| formula | space group | method | Poisson's ratio (Hill) | polycrystalline longitudinal sound velocity [km/s] | vt (polycrystal) [km/s] | elastic Debye temperature θD [K] |
|---|---|---|---|---|---|---|
| YGe3 | Pm-3m | DFT-LDA | 0.321 | 4.455 | 2.286 | 287.2 |